Task: estimate the PBEsol result for Ga4In3P5As2 in R3m.
Answer: atomic volume 23.1 Å³/atom